DFT results

Sr4CaS5 (I4/mmm)
functional: PBEsol
directionally averaged hole effective mass (harmonic mean): 0.500 mₑ
GH: 35.59 GPa
polycrystalline Young's modulus (Hill): 87.68 GPa
C11: 99.13 GPa
C12: 44.94 GPa

KZnP, (11-20) thin film, about 8 Å thick
functional: PBEsol+D3(BJ)
calculated band gap: 1.43 eV

SrAs (Immm), neutral missing arsenic atom (VAs), 32-atom cell
functional: PBE0
remark: doubtful
calculated largest spacing between adjacent energy levels near the Fermi level: 0.721 eV
calculated HOMO-LUMO gap: 0.721 eV
total spin moment ms of the cell: 1 μB

Nb2ZrVB3 (Cm)
functional: r2SCAN-L
cell volume per atom: 13.7 Å³ per atom

Sc4Zn (I4/mmm), gallium substitutional on zinc (GaZn), 1 in 5
functional: r2SCAN
density of states N(E) averaged over approximately EF ± 0.4 eV: 1.323 states/eV per atom

PtSe2 (platinum diselenide), 2D slab
functional: r2SCAN
CBM depth below vacuum: 4.37 eV

K2LaYO4 (P2/m)
functional: HSE06
calculated largest spacing between adjacent energy levels near the Fermi level: 5.076 eV
calculated HOMO-LUMO gap: 5.076 eV

CdO (P63/mmc), (11-20) surface, 9.6 Å film
functional: r2SCAN
CBM depth below vacuum: 4.85 eV